DFT results

rhombohedral MnGeTe3 (R-3, rhombohedral); HSE06 hybrid DFT; theoretical band gap in one spin channel 1.38 eV